Simulation summary

DFT-r2SCAN run on LaMgAl3C2N2 (space group #12) finished: ρ_calc = 4.34 g cm⁻³
r²SCANh run on CaY7Mn7ThO24 (space group #1) finished: total magnetic moment per atom = 0.70 μ_B/atom
DFT-r2SCAN run on Co2MnSn (space group Fm-3m), (110) surface finished: adsorption energy of intact NH3 (r²SCAN) = -0.71 eV
r²SCAN+rVV10 run on BaCuAu (space group #194) finished: ρ_calc = 8.50 g cm⁻³, energy above the lowest-energy combination of other phases = 70 meV per atom, atomization energy per atom = 3.82 eV/atom, electronic DOS g(EF) = 0.36 per eV per atom
DFT-r2SCAN run on cubic KTaO3 finished: self-trapping energy EST of a hole = 0.33 eV, position of the hole polaron level relative to the valence band edge = 1.26 eV
DFT-r2SCAN run on Hf2ZrOs3Ir3Al3 (space group #156) finished: bulk modulus B = 240 GPa
r²SCAN+rVV10 run on La5CTe4 (space group #87) finished: formation energy per atom = -1.48 eV/atom
HSE06, as a correction to r²SCAN+rVV10 run on 3C-SiC (space group F-43m), (110) surface finished: ionization energy (HSE06) = 6.57 eV, EA (HSE06) = 4.35 eV [lab value: SiC (3C, F-43m): electron affinity = 4.12 eV (300 K); SiC (cubic, F-43m): ionisation energy = 7 eV (photoemission threshold)]
DFT-r2SCAN run on LaNiGa (space group #14) finished: ρ_calc = 7.13 g cm⁻³, energy above the lowest-energy combination of other phases = -46 meV per atom, atomization energy per atom = 4.42 eV/atom, electronic DOS g(EF) = 0.46 per eV per atom
r²SCAN+rVV10 run on Ge2Te5 (space group R-3m) finished: total magnetic moment per atom = 0.00 μ_B/atom
DFT-r2SCAN run on Nb3Pt3Au2 (space group #86) finished: ρ_calc = 15.88 g cm⁻³, energy above the lowest-energy combination of other phases = 134 meV per atom, atomization energy per atom = 5.80 eV/atom, electronic DOS g(EF) = 0.68 per eV per atom
DFT-r2SCAN run on Sr4Cu2ScInO6Se2 (space group #11), (001) facet finished: ionization energy = 5.25 eV
r²SCAN+rVV10 run on Pt2Cu (space group C2/m), (30-1) surface finished: surface energy σ = 2.05 J m-2
DFT-r2SCAN run on WOs3Ir3 (space group P63/m) finished: bulk modulus B = 397 GPa
r²SCAN+rVV10 run on Al3C (space group #166), (10-14) facet finished: work function φ = 4.03 eV
derived from r²SCAN, and from the RPA on the lowest face (on RPBE's orbitals, with r²SCAN's relaxation) run on MnAlSi (space group #107) finished: Griffith critical stress intensity factor from the random-phase approximation = 1.22 MPa √m